Calculated properties

Within r2SCAN, a Hf2Mn4Si5(011) slab [Ibam, no. 72] (remark: on (011), N next to Hf, H to Hf and Mn) is found to have an energy of NH3's fragments side by side in r2SCAN of -2.11 eV.